DFT results

| crystal | symmetry | functional | density of states within about 0.4 eV of the Fermi level [states/eV per atom] | spin polarisation near the Fermi level [%] | largest spin moment on one atom [μB] |
|---|---|---|---|---|---|
| Cr-Mo-Ag compound Cr₂MoAg₁₂ | I4/m, no. 87 | DFT (PBEsol) | 0.576 | 35.33 | 3.639 |